{"compound": "Al5GaN6", "space_group": "P31m", "system": "neutral nitrogen vacancy (site 3 of 3), 36-atom supercell", "method": "DFT (LDA)", "M_tot per cell [μB]": 1, "largest single-site spin moment (m_max) [μB]": 0.068}
{"compound": "MgCdTe2", "space_group": "R3m", "system": "Zn substituting for Mg, under -2% of biaxial strain in the (0001) plane ({111} on the underlying cubic axes), 1 in 7", "method": "DFT-PBE", "calculated maximum bandgap in the neighbourhood of the Fermi energy [eV]": 1.201, "calculated gap between the highest occupied and lowest unoccupied levels [eV]": 1.201}
{"compound": "ordered Zr0.5Ti0.5Si", "space_group": "Pmc2_1", "system": "neutral titanium vacancy, 32-atom cell, μi = μi(pure element)", "method": "DFT-PBEsol", "E_form [eV]": 3.61}
{"compound": "zinc-blende CuCl(110) surface", "system": "7.5 Å thick", "method": "PBE+U", "remark": "doubtful: it includes the strain energy of another functional's geometry", "surface energy per unit area [J/m²]": 0.08}
{"compound": "anatase IrO2", "space_group": "I41/amd", "experiment": "IrO2 (P42/mnm): formation enthalpy = -241.5 kJ/mol (298 K)", "method": "DFT-r2SCAN", "formation energy from the elements [eV per atom]": -0.63}
{"compound": "In3PAsSb", "space_group": "Cm", "method": "PET-MAD-S 1.6 (machine-learned potential)", "V/N [Å³ per atom]": 29.4}
{"compound": "BiSbTe3", "system": "cadmium replacing bismuth in a sheet, on 1 of 4 sublattice sites", "method": "DFT-PBE", "calculated gap between the highest occupied and lowest unoccupied levels [eV]": 0.000}
{"compound": "Na3LiCl4", "space_group": "Pm-3m", "method": "DFT-PBE", "highest Γ-point phonon frequency of the simulation cell [cm^-1]": 202.0}
{"compound": "K2PtCl6-type Rb2WCl6", "method": "DFT-PBEsol", "density of states within about 0.4 eV of the Fermi energy [states/eV per atom]": 0.803}
{"compound": "Fe2PtPd", "space_group": "I4/mmm", "system": "neutral palladium vacancy, 32-atom cell, μi = μi(pure element)", "method": "TPSS", "remark": "doubtful: it includes the strain energy of another functional's geometry", "E_form [eV]": 2.17}
{"compound": "Bi2Sb2S3Se3", "space_group": "Cm", "system": "neutral Se vacancy (site 2 of 3), 30-atom cell, from the pure elements", "method": "PBE+D3(BJ)", "E_form [eV]": 1.81}
{"compound": "CoPtNi(001) surface", "space_group": "P2/m", "system": "12.8 Å thick", "method": "vdW-DF-cx", "remark": "doubtful: it includes the strain energy of another functional's geometry", "surface energy per unit area [J/m²]": 2.17}
{"compound": "NbWSe2Te2", "space_group": "P3m1", "system": "neutral W vacancy, 24-atom cell", "method": "r2SCAN+rVV10", "density of states within about 0.4 eV of the Fermi energy [states/eV per atom]": 0.603}
{"compound": "TiAl2(010) surface", "space_group": "Cmmm", "system": "18.1 Å thick", "method": "RPBE", "remark": "doubtful: it includes the strain energy of another functional's geometry", "surface energy per unit area [J/m²]": 1.52}
{"compound": "BiVC2", "space_group": "P3m1", "system": "sheet, 2 layers", "method": "PBE+D3(BJ)", "mean NN distance [angstrom]": 2.101, "distance between the outermost atomic planes [angstrom]": 20.46, "mean interlayer spacing ⟨d⟩ [angstrom]": 11.84}
{"compound": "ordered Cd0.2Mg0.5Zn0.3Te", "space_group": "Pm", "method": "DFT-PBEsol", "V/N [Å³ per atom]": 31.9}
{"compound": "ThCr2Si2-type BaRh2As2", "method": "DFT-PBEsol", "V/N [Å³ per atom]": 20.8}
{"compound": "Ta3NbS8", "system": "sheet", "method": "DFT-PBEsol", "lattice parameter a [angstrom]": 6.600, "distance between the outermost atomic planes [angstrom]": 3.134}
{"compound": "VPt3Se8", "space_group": "P-3m1", "system": "two-dimensional structure, layer count 2", "method": "DFT (LDA)", "electron work function [eV]": 5.38}
{"compound": "ZrTiN2", "space_group": "P4/mmm", "method": "MACE-MPA-0 (machine-learned potential)", "V/N [Å³ per atom]": 11.1}
{"compound": "Nb3W", "space_group": "Fm-3m", "method": "DFT-PBE", "density of states within about 0.4 eV of the Fermi energy [states/eV per atom]": 1.045, "highest Γ-point phonon frequency of the simulation cell [cm^-1]": 228.3, "unscreened plasma energy averaged over polarisation directions [eV]": 8.438, "product of resistivity and electron mean free path, averaged over directions [10⁻¹⁶ Ω m²]": 4.931, "alloy formation energy referenced to the Im-3m phases of niobium and tungsten [meV per atom]": -27.68}
{"compound": "ordered Hf0.5Ti0.5SeTe", "space_group": "P2/m", "system": "two-dimensional structure, number of layers: 1", "method": "r2SCAN+rVV10", "density of states within about 0.2 eV of the Fermi energy [states/eV per atom]": 0.243}
{"compound": "hexagonal Li3P", "system": "at a (0001) biaxial strain of +2%", "method": "HSE06+D3(BJ)", "calculated maximum bandgap in the neighbourhood of the Fermi energy [eV]": 1.423, "calculated gap between the highest occupied and lowest unoccupied levels [eV]": 1.423}
{"compound": "A15 Mo3Ga", "space_group": "Pm-3n", "system": "Ge substituting for Ga, 1 in 8", "method": "DFT-PBE", "density of states within about 0.4 eV of the Fermi energy [states/eV per atom]": 0.457}